Computed values

crystal & space group & theory & result \\
\hline
Ag7VF12 & R-3 & r²SCAN & local magnetic moment on V 0.29 Bohr magnetons \\
Cu1 Pt1 Ta1 Zn1 & F-43m, cubic & r²SCAN & CIELAB lightness L* 80; redness (a*) -6; b* coordinate in CIELAB colour space 9; C* (CIELAB color) 11 \\
Cu2 La4 Sn5 & C2/m, monoclinic & r²SCAN & V/N 27 Å3/atom \\
C7H9N & Fdd2, orthorhombic & r2SCAN+rVV10 & carbon 2p occupation number per atom 2.9; C 2p-band center vs. VBM (occupied states) -4.30 eV; hydrogen 1s occupation number per atom 0.7; H 1s-band center vs. VBM (occupied states) -4.91 eV; nitrogen 2p occupation number per atom 3.6; N 2p-band center vs. VBM (occupied states) -2.85 eV \\
Au3 Pd4 & Immm, orthorhombic & r²SCAN & absorptive part of the interband relative permittivity at 0.5 eV 50; absorptive part of the interband relative permittivity at 0.75 eV 49; absorptive part of the interband relative permittivity at 1 eV 41; absorptive part of the interband relative permittivity at 1.25 eV 29; absorptive part of the interband relative permittivity at 1.5 eV 22; absorptive part of the interband relative permittivity at 2 eV 16 \\
Ag1 O8 Rh1 S2 & C2/m, monoclinic & r2SCAN shifted to the HSE06 gap & direct absorption onset at α = 1 μm⁻¹ 3.14 eV; calculated absorption onset relative to the band gap 0.05 eV; direct absorption onset at α = 10 μm⁻¹ 3.65 eV; α_direct at λ = 589 nm 0.00 per μm; ideal solar cell efficiency η (thickness L = 0.5 μm, direct absorption) 3.1 % \\
Cl8 Ge2 K1 V1 & P-1, triclinic & HSE06 & calculated smallest direct band-gap energy E_g,dir 2.41 eV \\
C2H6FeO6 & P21/c & r2SCAN+U+rVV10 & modulus of elasticity in shear 11.1 GPa; Young's modulus E 29.5 GPa; lateral contraction ratio ν 0.32; density 2.14 g cm⁻³; inverse volume compressibility 27.0 GPa; A^U 0.77 \\
KMn5Cl12 & P21/m & r2SCAN+U+rVV10 & ΔH_f -1.6 eV/atom \\
Si3 Zr5 & I4/mcm, tetragonal & r²SCAN & DOS(E_F) 0.49 per eV per atom \\
Ge2 Ni9 V1 & P4/mmm, tetragonal & r²SCAN & modulus of elasticity in shear 100 GPa; Young's modulus E 262 GPa; lateral contraction ratio ν 0.30; density 9.14 g cm⁻³; inverse volume compressibility 222 GPa; A^U 0.36 \\
Br2 Cu1 Fr1 & P4_2/m, tetragonal & r2SCAN+rVV10 & V/N 45 Å3/atom \\
C19H16FN3O & P-1, triclinic & HSE06 & calculated bandgap energy 3.4 eV \\
Cl3 Cs1 Zn1 & C2/m, monoclinic & r2SCAN+rVV10 & energy separation ΔE to the next valence band 0.09 eV \\
Hg1 Pr1 Rb1 Se3 & Cmcm, orthorhombic & r2SCAN+rVV10 & energy separation ΔE to the next valence band 0.01 eV \\
Ca2 Ir2 Ni1 & Immm, orthorhombic & r²SCAN & nearest-neighbour Ir–Ir distance 2.45 Å; d_NN(Ni–Ir) 2.53 Å; d_NN(Ca–Ni) 3.04 Å \\